[transition-state theory on rev-vdW-DF2//r²SCAN+rVV10] clean Cu(100), HfCl4 adsorbed on a full inhibitor layer of aniline (bound by aniline → C6H6N* + ½ H2; 3.9 per nm²), 1.01 nm² slab cell, gas phase at 10 Pa (remark: not checked against measurements; with estimated vibrations): common logarithm of the fraction of sites occupied by the intact molecule at equilibrium at 250 °C, disregarding reactions = -8.4
[transition-state theory on rev-vdW-DF2//r²SCAN+rVV10] a-Si3N4 slab terminated by NH2 (4.3 nm⁻²) and NH (4.3 nm⁻²), Mo(CO)6 adsorbed on a full inhibitor layer of acetic acid (bound by AcOH + NH2* → C2H3O2* + NH3; 4.3 per nm²), less one molecule per cell,, 1.16 nm² slab cell, gas phase at 10 Pa (remark: not checked against measurements; one patch of a glass that a learned potential made; the slab has a lower form; with estimated vibrations): common logarithm of the fraction of sites occupied by the intact molecule at equilibrium at 250 °C, disregarding reactions = -9.0
[transition-state theory on r²SCAN+rVV10] amorphous Al2O3 with 7.2 OH per nm², bis(tert-butylimido)bis(dimethylamido)molybdenum adsorbed on a full inhibitor layer of acetylacetone (enol) (bound by Hacac + OH* → C5H7O2* + H2O; 3.6 per nm²), less one molecule per cell,, 1.11 nm² cell, gas at 10 Pa (remark: not checked against measurements; crowded by its periodic images; one patch of a glass that a learned potential made; the slab has a lower form; with estimated vibrations): common logarithm of the fraction of sites occupied by the intact molecule at equilibrium at 250 °C, disregarding reactions = -6.3
[transition-state theory on rev-vdW-DF2//r²SCAN+rVV10] clean W(110), HfCl4 adsorbed on a full inhibitor layer of 1,3-diisopropylimidazol-2-ylidene (bound by IiPr → C9H15N2* + ½ H2; 1.3 per nm²), 1.48 nm² slab cell, gas phase at 10 Pa (remark: not checked against measurements; with estimated vibrations): common logarithm of the fraction of sites occupied by the intact molecule at equilibrium at 250 °C, disregarding reactions = 0.0
[transition-state theory on rev-vdW-DF2//r²SCAN+rVV10] a-SiO2 slab with 4.1 surface OH per nm², RuO4 adsorbed on a full inhibitor layer of butanoic acid (bound by nPrCOOH + OH* → C4H7O2* + H2O; 3.4 per nm²), 1.45 nm² slab cell, gas phase at 10 Pa (remark: not checked against measurements; one patch of a glass that a learned potential made; the slab has a lower form; with estimated vibrations): common logarithm of the fraction of sites occupied by the intact molecule at equilibrium at 250 °C, disregarding reactions = -8.3
[transition-state theory on ωB97M-V//r²SCAN+rVV10] a-HfO2 slab with 6.7 surface OH per nm², MoO2Cl2 adsorbed on a full inhibitor layer of butylphosphonic acid (bound by BuPO3H2 + OH* → PC4H10O3* + H2O; 3.3 per nm²), 1.19 nm² slab cell, gas phase at 10 Pa (remark: not checked against measurements; one patch of a glass that a learned potential made; the reference layer relaxed to a lower form; with estimated vibrations): common logarithm of the fraction of sites occupied by the intact molecule at equilibrium at 400 °C, disregarding reactions = -8.0
[transition-state theory on optB88-vdW//r²SCAN+rVV10] bare (100) face of TiN, bis(tert-butylimido)bis(dimethylamido)molybdenum adsorbed on a full inhibitor layer of pyridine (bound by pyridine → C5H4N* + ½ H2; 4.5 per nm²), 1.78 nm² slab cell, gas phase at 10 Pa (remark: not checked against measurements; with estimated vibrations): common logarithm of the fraction of sites occupied by the intact molecule at equilibrium at 250 °C, disregarding reactions = -7.4
[transition-state theory on rev-vdW-DF2//r²SCAN+rVV10] clean Mo(110), MoO2Br2 adsorbed on a full inhibitor layer of aniline (bound by aniline → C6H6N* + ½ H2; 2.6 per nm²), less one molecule per cell,, 1.54 nm² slab cell, gas phase at 10 Pa (remark: not checked against measurements; its electronic state is in doubt; with estimated vibrations): common logarithm of the fraction of sites occupied by the intact molecule at equilibrium at 400 °C, disregarding reactions = 0.0
[transition-state theory on r²SCAN+rVV10] a-TiO2 slab with 4.1 surface OH per nm², bis(ethylcyclopentadienyl)ruthenium adsorbed on a full inhibitor layer of butanethiol (bound by BuSH + OH* → C4H9S* + H2O; 2.7 per nm²), 1.46 nm² slab cell, gas phase at 10 Pa (remark: not checked against measurements; one patch of a glass that a learned potential made; with estimated vibrations): common logarithm of the fraction of sites occupied by the intact molecule at equilibrium at 250 °C, disregarding reactions = -7.1
[transition-state theory on r²SCAN+rVV10] bare Ru(0001), bis(cyclopentadienyl)ruthenium adsorbed on a full inhibitor layer of (dimethylamino)trimethylsilane (bound by SiMe3(NMe2) → SiC5H14N* + ½ H2; 1.9 per nm²), 1.57 nm² cell, gas at 10 Pa (remark: not checked against measurements; with estimated vibrations): common logarithm of the fraction of sites occupied by the intact molecule at equilibrium at 250 °C, disregarding reactions = -7.9
[transition-state theory on optB88-vdW//r²SCAN+rVV10] hydroxylated monoclinic ZrO2(-111), with 4.5 bridging OH per nm², tricarbonyl(trimethylenemethane)ruthenium adsorbed on a full inhibitor layer of butanethiol (bound by BuSH + OH* → C4H9S* + H2O; 3.0 per nm²), 1.33 nm² cell, gas at 10 Pa (remark: not checked against measurements; with estimated vibrations): common logarithm of the fraction of sites occupied by the intact molecule at equilibrium at 250 °C, disregarding reactions = -5.3